{"compound": "baddeleyite (zirconia)", "system": "niobium–strontium complex (Nb_Zr–Sr_Zr), charge 0, spin 1/2, about C1 symmetry, nucleus: Zr with 7 O at 1.98 to 2.49 Å, 2.1 Å from the atom with the most spin", "method": "PBEsol on HSE06 geometries", "remark": "this charge is never the stable one; the isotropic part lacks core polarization", "axial ⁹¹Zr hyperfine coupling b (A∥ = a + 2b) [MHz]": -1.21}